DFT results

Br₃CsHg [Pm3̄m]
functional: PBE+D3(BJ)
maximum zone-centre vibrational frequency of the computational cell: 161.7 cm⁻¹